Nb₄N₃ (I4/mmm, No. 139), fluorine trapped by the niobium vacancy, most stable of the nonequivalent Nb vacancy sites
functional: PBEsol on rescaled r2SCAN geometries
remark: not checked against measurements; the lowest interstitial has a host atom off its site, which may take a high barrier to reach
common logarithm of the vacancy content per matrix atom that puts half of the F in F–vacancy complexes at 100 °C: -23.6
common logarithm of the vacancy content per matrix atom that puts half of the F in F–vacancy complexes at 400 °C: -13.1
common logarithm of the vacancy content per matrix atom that puts half of the F in F–vacancy complexes at 800 °C: -8.2